DFT results

| Formula | Theory | Theoretical bandgap [eV] | experiment |
|---|---|---|---|
| beta-GaS | vdW-DF3-opt2 | 1.47 | band gap = 2.5 eV |